First-principles data

[r2SCAN+rVV10] hydroxylated (1̄11) face of monoclinic-phase HfO₂ with singly coordinated OH at 2.3 nm⁻² and bridging OH at 2.3 nm⁻², band of the Hf-F stretch of F bonded to Hf and Mo (one mode per cell) at the reacting site after the step O-MoF5* + H2O → O-MoF4(OH)* + HF (earlier: MoF6 binds at O-H and loses F as HF), cell covering 1.3 square nanometres (remark: other bonds also changed, which the equation doesn't show; the product may have lower forms): average bond length for the stretching mode = 2.134 Å, longitudinal interatomic force constant (Cartesian IFC) of the bond = 6.0 eV/Å²